First-principles data

Q: What does ωB97M-V/C-PCM//B3LYP-D4 give for the aqueous cleavage of the Ge-O bond of Ge(OH)2F-OSiH3 (a cluster model of SiGe's oxide) by water (3 further explicit waters, in pure water, associative path) (remark: this method missed its lab check)?
A: The free energy of the pre-reaction complex with respect to the isolated reactants at 25 °C is 12.4 kJ/mol, the ΔG‡(TS1) vs. separated reactants (Ge–O formation, 25 °C) is 17.3 kJ/mol, the Gibbs free energy of the first intermediate (adduct) relative to the separated reactants at 25 °C is -3.6 kJ/mol, the free energy of intermediate 2 (an adduct) with respect to the isolated reactants at 25 °C is 18.6 kJ/mol, the Gibbs free energy of the third intermediate (adduct) relative to the separated reactants at 25 °C is 15.8 kJ/mol and the G(TS4) − G(separated reactants) for Ge-O cleavage at 25 °C is 22.6 kJ/mol.

Task: estimate the r2SCAN-D4/SMD//B3LYP-D4 with no outer waters result for the aqueous conversion of [Pt(C2H7NO)(H2O)2]²⁺ (square planar, singlet, ligand bound by 1 alcohol OH and 1 amine N, protonated at coordinated alcohol O) to [Pt(C2H7NO)(H2O)3]²⁺ (square planar, singlet, ligand bound by 1 amine N, protonated at alcohol O) (balanced by liquid water; ligand, in any protonation state: ethanolamine) (remark: not checked against measurements).
Answer: standard Gibbs free energy change at 25 °C 3.6 kJ/mol

Task: estimate the r2SCAN+rVV10//rev-vdW-DF2 result for RuO(tmm) adsorbed on Ru(0001) (tmm: trimethylenemethane) (remark: the same calculation in rev-vdW-DF2 missed its lab check).
Answer: ΔE_form (ref. Ru(s), CH₄(g), H₂O(g), H₂(g)) 3.45 eV

Task: estimate the r2SCAN+rVV10 result for the etch step (*Si)(*SiH)2SiH + MeOH(g) → (*Si)(*SiH)2Si(OCH3) + H2(g) (MeOH replacing H) on Si(110):H (1 H per top Si) (1.25 nm² cell) (remark: its k-points omit Γ, so the gap may be too wide).
Answer: calculated thin-slab energy gap before the reaction step, taking surface states into account 2.07 eV, calculated thin-slab band gap including surface states at the transition state 2.05 eV and calculated band gap Eg of the thin slab after reaction (surface states included, any gas-phase product removed) 2.09 eV

Q: What does r²SCAN give for a Ga atom (bonded to 5 O at 1.84 to 1.99 Å) in amorphous In-Ga-Zn-O (In:Ga:Zn = 1:3:2) (defect-free, quenched sample 3) (remark: such values missed their lab check; a learned potential made the glass; the sign means little, as η is near 1)?
A: The C_Q (e²qQ/h) of ⁷¹Ga is -7.0 MHz and the η (EFG) is 0.92.

Task: estimate the HSE06 on r2SCAN geometries result for an O atom (neighbours Ga at 1.93 Å (which has 4 O), Zn at 1.96 Å (3 O), In at 2.13 Å (5 O), In at 2.48 Å (5 O); 2.03 Å from the defect) at an O vacancy (charge +2; the missing O was bonded to 2 In and 1 Zn; nearest metals In at 1.9 Å, In at 2.3 Å, Zn at 2.4 Å, Ga at 3.4 Å and Ga at 3.5 Å) in amorphous InGaZnO₄ (remark: such values missed their lab check; a learned potential made the glass; includes a lasting rearrangement of the glass).
Answer: ¹⁷O NMR quadrupolar coupling parameter C_Q -1.01 MHz and η (EFG) 0.54

Task: estimate the r2SCAN+rVV10 result for the reaction Cl* → Cl(g) (desorption of a radical) at a surface In atom on otherwise clean InP(001) with the (2×4) mixed-dimer reconstruction (a neighbouring P bears nothing, 2.77 nm² cell).
Answer: length of the In-Cl bond before it breaks 2.39 Å

Task: estimate the a collision-limit estimate on r2SCAN-D4//PBE0-D3(BJ) result for the gas-phase reaction SiMe3(CF3) → SiMe3 + CF3 (remark: not checked against measurements).
Answer: log10 of an upper bound on the high-pressure rate constant in s⁻¹ at 200 °C -20.1, log10 of an upper bound on the high-pressure rate constant in s⁻¹ at 300 °C -13.2 and log10 of an upper bound on the high-pressure rate constant in s⁻¹ at 400 °C -8.4